formula, method, remark, E − E(P21/c) [meV/atom]
anatase hafnium dioxide, LDA, doubtful: it includes the strain energy of another functional's geometry, 67.57